Calculated properties

crystal; symmetry; method; wavelength of the dip in reflectivity [nm]; reflectance at the local minimum of the reflection spectrum [%]
V2CAs; P6_3/mmc, no. 194; DFT (r2SCAN); 460; 38
ordered MoTe1.5Se0.5; Pm, no. 6; r²SCAN+rVV10; 720; 35
Sc4AsTeSe2; P2/m, no. 10; DFT (r2SCAN); 580; 23
La2PdPt4Al3; P-4m2, no. 115; DFT (r2SCAN); 500; 43
Sc6HfIn; P4/mmm, no. 123; DFT (r2SCAN); 440; 46
La2ZnGa3Al4; P-4m2, no. 115; DFT (r2SCAN); 480; 57
CrCoRh2; Pmmm; DFT (r2SCAN); 410; 60
Ti2NiPdCu2In2; P-4m2, no. 115; DFT (r2SCAN); 460; 41
Sc2NiAg; P4/mmm, no. 123; DFT (r2SCAN); 500; 34
Pd2NiGa; Fm-3m, no. 225; DFT (r2SCAN); 620; 43
YSn; Cmcm; DFT (r2SCAN); 740; 40
YZnGa; P-6m2, no. 187; DFT (r2SCAN); 500; 39